First-principles data

- C2LaRu [Amm2]: r²SCAN unscreened plasma energy of the conduction electrons 3.51 eV, unscreened plasma energy (minimum over polarisation directions) 1.01 eV, lowest volume plasmon energy Ep 11.10 eV, threshold photon energy ħω_ib for interband absorption 0.59 eV, solar absorptance at zero transmittance 53 %, daylight transmittance of a 10 nm film 30 %